When a surface Ga atom (bonded to 3 O, and to N of the adsorbate; 1.0 Å below the adsorbate-free surface's top heavy atom) beside the adsorbed product of the step O-H* + Ti(NMe2)4 → O-Ti(NMe2)3* + HNMe2 on amorphous InGaZnO$_4$ bearing 6.9 OH groups per square nanometer (coverage 0.86 per nm²) is calculated with HSE06 ΔSCF on r²SCAN+rVV10 geometries (remark: its lab check passed, but had no case like this; one small patch, and a learned potential made the glass; the surface is metastable, as it has a lower form; the product may have lower forms), the Ga 2p3/2 binding energy shift relative to the substrate peak is 0.20 eV.